HSE06 gives oxygen vacancy (V_O) in amorphous indium zinc oxide with In:Zn = 1:3 (site mean) (remark: a learned potential made the glass; not checked against measurements) a minimum activation energy for a single vacancy jump, charge state +2 of 0.57 eV.